Simulation summary

a single Mo adatom on Mo(110) with Ru in a quarter of its top layer | transition-state theory on RPBE with r2SCAN+rVV10's prefactor (remark: not checked against measurements; the added element's arrangement is assumed) | rate per path of hopping in the easiest direction (25 °C): 0.016 s⁻¹ | rate per path of hopping in the easiest direction (100 °C): 11 s⁻¹ | rate per path of hopping in the easiest direction (250 °C): 20000 s⁻¹ | rate per path of hopping in the easiest direction (400 °C): 1.3e+06 s⁻¹
single Cu adatom on Cu(111) with 25% of the surface-layer atoms replaced by Al | transition-state theory on r2SCAN+rVV10 (remark: not checked against measurements; the added element's arrangement is assumed) | rate per path of hopping in the easiest direction (25 °C): 1.1e+09 s⁻¹ | rate per path of hopping in the easiest direction (100 °C): 5e+09 s⁻¹ | rate per path of hopping in the easiest direction (250 °C): 2.8e+10 s⁻¹ | rate per path of hopping in the easiest direction (400 °C): 7.1e+10 s⁻¹
single Cu adatom on Ru(0001) with In in a quarter of its top layer | transition-state theory on PBEsol (remark: not checked against measurements; the added element's arrangement is assumed) | rate per path of hopping in the easiest direction (25 °C): 44 s⁻¹ | rate per path of hopping in the easiest direction (100 °C): 6200 s⁻¹ | rate per path of hopping in the easiest direction (250 °C): 1.8e+06 s⁻¹ | rate per path of hopping in the easiest direction (400 °C): 4.1e+07 s⁻¹
Cu/Ir(111) (single Cu adatom, 0.25 ML S) | transition-state theory on r2SCAN+rVV10 (remark: not checked against measurements; the added element's arrangement is assumed) | rate per path of hopping in the easiest direction (25 °C): 1.1e+07 s⁻¹ | rate per path of hopping in the easiest direction (100 °C): 1.2e+08 s⁻¹ | rate per path of hopping in the easiest direction (250 °C): 1.8e+09 s⁻¹ | rate per path of hopping in the easiest direction (400 °C): 8.1e+09 s⁻¹
single Mo adatom on W(110) covered by one pseudomorphic Au layer | transition-state theory on r2SCAN+rVV10 (remark: not checked against measurements; the added element's arrangement is assumed) | rate per path of hopping in the easiest direction (25 °C): 1.1e+07 s⁻¹ | rate per path of hopping in the easiest direction (100 °C): 1.2e+08 s⁻¹ | rate per path of hopping in the easiest direction (250 °C): 2e+09 s⁻¹ | rate per path of hopping in the easiest direction (400 °C): 9.4e+09 s⁻¹
a single Ru adatom on Co(0001) with Ta in a quarter of its top layer | transition-state theory on r2SCAN+rVV10 with RPBE's prefactor (remark: not checked against measurements; the added element's arrangement is assumed) | rate per path of hopping in the easiest direction (25 °C): 1100 s⁻¹ | rate per path of hopping in the easiest direction (100 °C): 82000 s⁻¹ | rate per path of hopping in the easiest direction (250 °C): 1.1e+07 s⁻¹ | rate per path of hopping in the easiest direction (400 °C): 1.6e+08 s⁻¹
a single Rh adatom on Rh(111) with Si in a quarter of its top layer | transition-state theory on RPBE with PBEsol's prefactor (remark: not checked against measurements; the added element's arrangement is assumed) | rate per path of hopping in the easiest direction (25 °C): 1.4e-05 s⁻¹ | rate per path of hopping in the easiest direction (100 °C): 0.043 s⁻¹ | rate per path of hopping in the easiest direction (250 °C): 400 s⁻¹ | rate per path of hopping in the easiest direction (400 °C): 64000 s⁻¹